Computed values

AuGaSn in P-1, No. 2 by r2SCAN => first-neighbor distance r(Ga–Ga) 2.54 Å, closest Au–Ga contact distance 2.62 Å, closest Au–Sn contact distance 2.81 Å
Hf2ZrTiN4 in P2/m, No. 10 by r2SCAN => bulk modulus 269 GPa
MgFe6P4 in P-6m2, No. 187 by r2SCAN => spectral reflectance R(λ) at 450 nm 46 %, spectral reflectance R(λ) at 550 nm 48 %, spectral reflectance R(λ) at 633 nm 49 %, spectral reflectance R(λ) at 650 nm 49 %
La2RhPt3Al4 in P-4m2, No. 115 by r2SCAN => modulus of rigidity (G) 34.3 GPa, Young's modulus 94.4 GPa, ν 0.38, crystal density 9.27 g/cm³, modulus of hydrostatic compression 127 GPa, A^U 0.38
Cs6K7 in P6_3/mmc, No. 194 by r2SCAN => first-neighbor distance r(K–K) 4.63 Å, first-neighbor distance r(Cs–Cs) 4.95 Å, closest Cs–K contact distance 5.14 Å
SrCaGe in Pnma, No. 62 by HSE06 => computed direct band gap 0.88 eV, computed energy gap including spin-orbit interaction 0.86 eV
Hf2NiSi2 in P4/mbm, No. 127 by r2SCAN => Bader partial charge averaged over Hf sites 1.43 e, Bader partial charge averaged over Ni sites -0.71 e, Bader partial charge averaged over Si sites -1.08 e
Ba2SiP3 in Cmce, No. 64 by r2SCAN+rVV10 => computed band gap 0.00 eV